Within transition-state theory on rev-vdW-DF2//r2SCAN+rVV10, the reaction O-H* + Hf(MeCp)2Me2 → O-Hf(MeCp)Me2* + MeCpH (Hf(MeCp)2Me2 = dimethylbis(methylcyclopentadienyl)hafnium) at a full inhibitor layer of aniline (bound by aniline + OH* → C6H6N* + H2O; 4.2 per nm²), less one molecule per cell, on amorphous HfO2 with 6.7×10¹⁴ OH/cm² (1.19 nm² supercell, gas pressure 10 Pa) (remark: not checked against measurements; a surface atom is drawn up, over an unknown barrier; an unconfirmed saddle; one patch of a glass that a learned potential made; with estimated vibrations) is found to have a base-10 logarithm of the unimolecular rate constant from the adsorbed state in s⁻¹ at 250 °C of -15.8. Within transition-state theory on optB88-vdW//r2SCAN+rVV10, the reaction O-H* + MoO2Cl2 → O-MoO2Cl* + HCl at a full inhibitor layer of butylphosphonic acid (bound by BuPO3H2 + OH* → PC4H10O3* + H2O; 3.4 per nm²) on amorphous TiO2 with 4.1×10¹⁴ OH/cm² (1.46 nm² supercell, gas pressure 10 Pa) (remark: not checked against measurements; a higher saddle may lie on the way; an unconfirmed saddle; one patch of a glass that a learned potential made; with estimated vibrations) is found to have a base-10 logarithm of the unimolecular rate constant from the adsorbed state in s⁻¹ at 400 °C of -8.9. Within transition-state theory on optB88-vdW//r2SCAN+rVV10, the reaction AcOH → C2H3O2* + H* (by C-H scission; AcOH = acetic acid) on bare (0001) face of ruthenium (1.01 nm² supercell, gas pressure 10 Pa) (remark: r2SCAN+rVV10 missed its lab check on sticking probabilities) is found to have a base-10 logarithm of the unimolecular rate constant from the adsorbed state in s⁻¹ at 250 °C of 6.2. The reaction [C4H8O]* + Ru(chd)(CO)3 → [C4H8O]Ru(chd)(CO)2* + CO (Ru(chd)(CO)3 = tricarbonyl(1,3-cyclohexadiene)ruthenium) at a full inhibitor layer of butanal (bound by butanal → C4H8O*; 0.9 per nm²) on amorphous Si3N4 with 4.3 NH2 and 4.3 NH per nm² (1.16 nm² cell, gas at 10 Pa) was studied in transition-state theory on optB88-vdW//r2SCAN+rVV10 (remark: not checked against measurements; a structure isn't fully relaxed; from a constrained structure, not a true saddle; its edge-sharing tetrahedra may be unusually reactive; one patch of a glass that a learned potential made; the slab has a lower form; with estimated vibrations), where its base-10 logarithm of the unimolecular rate constant from the adsorbed state in s⁻¹ at 250 °C equals -24.4. Within transition-state theory on optB88-vdW//r2SCAN+rVV10, the reaction Si(OH)(OtBu)3 → Si(OtBu)3* + OH* (Si(OH)(OtBu)3 = tris(tert-butoxy)(hydroxy)silane) on bare (110) face of tungsten (1.13 nm² supercell, gas pressure 10 Pa) (remark: r2SCAN+rVV10 missed its lab check on sticking probabilities; crowded by its periodic images; the adsorbed molecule has a nearly broken bond; the saddle may be that of another motion) is found to have a base-10 logarithm of the unimolecular rate constant from the adsorbed state in s⁻¹ at 250 °C of 12.4. The reaction O-H* + Ru(cymene)(chd) → O-Ru(chd)(cymene·H)* (Ru(cymene)(chd) = (1,3-cyclohexadiene)(p-cymene)ruthenium) on methylated amorphous SiO2 as a model for SiOCH, with 2.8 Si–CH3 nm⁻² and 1.4 OH nm⁻² (1.45 nm² supercell, gas pressure 10 Pa) was studied in transition-state theory on ωB97M-V//r2SCAN+rVV10 (remark: r2SCAN+rVV10 missed its lab check on sticking probabilities; a lower path may exist; one patch of a glass that a learned potential made; the slab may have a lower form; with estimated vibrations), where its base-10 logarithm of the unimolecular rate constant from the adsorbed state in s⁻¹ at 250 °C equals -7.7. The reaction Ru(chd)(CO)3 → RuC9H8O3* (in which its C bonds to the surface's N; Ru(chd)(CO)3 = tricarbonyl(1,3-cyclohexadiene)ruthenium) on clean TiN(100) (1.16 nm² supercell, gas pressure 10 Pa) was studied in transition-state theory on rev-vdW-DF2//r2SCAN+rVV10 (remark: this method missed its lab check on sticking probabilities; a structure isn't fully relaxed; with estimated vibrations), where its base-10 logarithm of the unimolecular rate constant from the adsorbed state in s⁻¹ at 250 °C equals 5.6. The reaction HfCl4 → HfCl3* + Cl* at a full inhibitor layer of (dimethylamino)trimethylsilane (bound by SiMe3(NMe2) + H* → SiC3H9* + C2H7N; 3.4 per nm²) on amorphous InGaZnO4 with 6.9×10¹⁴ OH/cm² (1.16 nm² supercell, gas pressure 10 Pa) was studied in transition-state theory on ωB97M-V//r2SCAN+rVV10 (remark: not checked against measurements; from a constrained structure, not a true saddle; one patch of a glass that a learned potential made; the slab has a lower form; with estimated vibrations), where its base-10 logarithm of the unimolecular rate constant from the adsorbed state in s⁻¹ at 250 °C equals 0.5. Within transition-state theory on rev-vdW-DF2//r2SCAN+rVV10, the reaction benzotriazole → C6H4N3* + H* (by N-H scission) on amorphous Al2O3 with 7.2×10¹⁴ OH/cm² (1.11 nm² supercell, gas pressure 10 Pa) (remark: this method missed its lab check on sticking probabilities; a higher saddle may lie on the way; includes a surface proton's move; one patch of a glass that a learned potential made; other bonds change too; the slab has a lower form; with estimated vibrations) is found to have a base-10 logarithm of the unimolecular rate constant from the adsorbed state in s⁻¹ at 250 °C of 6.9. Within transition-state theory on rev-vdW-DF2//r2SCAN+rVV10, the reaction BuPO3H2 → PC4H11O2* + O* (BuPO3H2 = butylphosphonic acid) on bare (110) face of molybdenum (1.12 nm² supercell, gas pressure 10 Pa) (remark: this method missed its lab check on sticking probabilities; with estimated vibrations) is found to have a base-10 logarithm of the unimolecular rate constant from the adsorbed state in s⁻¹ at 250 °C of 6.5. Within transition-state theory on rev-vdW-DF2//r2SCAN+rVV10, the reaction O-H* + Ru(tmm)(CO)3 → O-Ru(CO)3(tmm·H)* (Ru(tmm)(CO)3 = tricarbonyl(trimethylenemethane)ruthenium) at a full inhibitor layer of bis(dimethylamino)dimethylsilane (bound by SiMe2(NMe2)2 + H* → SiC4H12N* + C2H7N; 2.3 per nm²), less one molecule per cell, on hydroxylated monoclinic ZrO2(-111) facet bearing 4.5 bridging OH groups per square nanometer (1.33 nm² supercell, gas pressure 10 Pa) (remark: not checked against measurements; with estimated vibrations) is found to have a base-10 logarithm of the unimolecular rate constant from the adsorbed state in s⁻¹ at 250 °C of 0.3. The reaction Ru(tmm)(CO)3 → Ru(tmm)(CO)2* + CO* (Ru(tmm)(CO)3 = tricarbonyl(trimethylenemethane)ruthenium) at a full inhibitor layer of diethyl sulfide (bound by Et2S → C4H9S* + ½ H2; 2.7 per nm²) on bare (111) face of copper (1.48 nm² supercell, gas pressure 10 Pa) was studied in transition-state theory on rev-vdW-DF2//r2SCAN+rVV10 (remark: not checked against measurements; the inhibitors move aside, over an unknown barrier; the top may be a constrained point on the way into the layer; with estimated vibrations), where its base-10 logarithm of the unimolecular rate constant from the adsorbed state in s⁻¹ at 250 °C equals -0.2.